Computed values

clean (100) facet of the cubic polymorph of TaN (distorted structure), Cl atom (bonded to Ta of the surface; one of 2 alike) of reacted GeCl4 (split into Cl2Ge (on Ta) and 2 × Cl (on Ta)), adsorbed at a surface density of 0.65 × 10¹⁴ per cm²; RPBE ΔSCF on r2SCAN+rVV10 geometries (remark: not checked against measurements; the thin slab distorts; the surface is metastable, as it has a lower form; the slab is probably too thin, so it may be 0.4 eV off; other products may be lower); ΔBE(Cl 2p3/2) vs. Cl bonded to Ge in GeCl4(g) (adsorbate-free surface work function Φ added) -4.84 eV
α-cristobalite SiO2(101) with 4.9 single silanols per nm², band of the C-C stretch of CH bonded to two C and Hf (mixed with the bend of CH bonded to two C and Hf; the higher in wavenumber of 2 such; 4 modes per cell) at the reacting site after the step O-H* + HfCp2Cl2 → O-Hf(C5H5)2Cl* + HCl, 1.6 nm² cell; rev-vdW-DF2 (remark: the product may have lower forms); average interatomic distance in the bonds that stretch 1.421 angstrom
bixbyite indium sesquioxide, Cr replacing In, In site with C2 symmetry, neutral charge state, 3 unpaired electrons; PBEsol (remark: sensitive to a small gap between the defect's levels); Cr self-force constant along the softest principal axis 12.9 eV/Å²; on-site IFC of Cr (intermediate axis) 16.1 eV/Å²; on-site IFC of Cr (stiffest axis) 17.7 eV/Å²
fourth intermediate in the aqueous cleavage of the Si-N bond of Si(SiH3)2(NH2)-NHSiH3 (a cluster model of silicon-rich nitride) by OH⁻, 3 further explicit waters, etchant at 1 mol/L, associative path; at this point: adduct; ωB97M-V/SMD//B3LYP-D4; Wiberg index of the scissile Si–N bond to the leaving group 0.41; central Si atomic charge (IAO) 1.15 e; IAO atomic charge on the departing N atom -0.95 e
silicon carbide (SiC) (P63mc), recoiling C atom, polytype 4H, site: one of the inequivalent positions, coordination: 4 Si, cell: 192 atoms at 0 K, recoil direction: [0.01 0.04 -0.05 1], angle to bonded-neighbor direction: 69°, impact parameter: 0.1 Å to Si lying 3.1 Å ahead; r2SCAN molecular dynamics; maximum kinetic energy of any atom other than the PKA at a recoil energy of 81 eV 48.4 eV; maximum kinetic energy of any atom other than the PKA at a recoil energy of 88.7 eV 53.4 eV
gaseous MgC17H33NO3 in the saturated vapor over solid Mg2(thd)2(dmamp)2, molecular crystal, space group P-1, Z = 1 in the primitive cell; rev-vdW-DF2 (remark: this method missed its lab check on differences between like compounds; melting and decomposition are ignored; this method overstates metal-organics' vapor pressures, on average over tenfold; a very soft mode may overstate the entropy and pressure; this functional's sublimation energies depend on the pseudopotentials); equilibrium mole fraction at the temperature corresponding to a vapor pressure of 1 mmHg 1.3e-06
MoC (P-6m2), Be migration by the vacancy mechanism, on Mo's site, paired with a vacancy of Mo; PBEsol on r2SCAN geometries (remark: not checked against measurements); solute–vacancy binding energy (positive = attractive) 0.28 eV
Mg-for-Hf substitution at the (100)-plane 180° ferroelectric domain wall in o-phase (Pca2_1) HfO2, tetragonal mode in phase across the wall, in-register polar layers, -2 charge state, defect position (0, 0, 0) in nonpolar parent cell units, one defect every 51 Å² of wall, non-crossing wall motion (O within its cation tetrahedron); r2SCAN on r2SCAN+rVV10 geometries (remark: not checked against measurements; depends on the cell's width); DW migration barrier, defect-free, same wall area 0.321 eV